First-principles data

Task: estimate the RPBE//r²SCAN+rVV10 result for the reaction O-WCl5* + H2O → O-WCl4(OH)* + HCl (co-reactant's ligand exchange; following O-H* + WCl6 → O-WCl5* + HCl; the grafted W is bonded to one O of the surface) on SiO2(101) (α-cristobalite, 4.9 single silanols/nm²) (periodic cell with a 1.63 nm² cross section) (remark: r2SCAN+rVV10 missed its lab check on barriers).
Answer: energy barrier relative to the adsorbed reactants 1.34 eV, transition-state energy relative to the separated reactants 0.95 eV and transition-state energy relative to the adsorbed products 1.12 eV

Task: estimate the RPBE//r²SCAN+rVV10 result for the etch step (*Si)(*SiH)2Si• + COF2(g) → (*Si)(*SiH)2SiF + COF(g) (the dangling bond taking F from COF2) on H/Si(110) at a coverage of one H on every top-layer Si atom (periodic slab with a lateral area of 1.25 nm²) (remark: r2SCAN+rVV10 missed its lab check on barriers; semilocal DFT tends to lower or remove radicals' barriers).
Answer: activation barrier relative to the adsorbed reactants 1.05 eV, transition-state energy relative to the separated reactants 1.13 eV, transition-state energy relative to the adsorbed products 1.50 eV and overall E_a (max. rise from any state to a later one, incl. desorption) 1.13 eV